ScWGe2 (#139) / r2SCAN / volume per atom 16.5 Å³/atom
γ2-Mn5Al8 / r2SCAN / maximum on-site magnetic moment 3.29 Bohr magnetons / net magnetization 0.23 T / Fermi-level spin polarization magnitude 18 %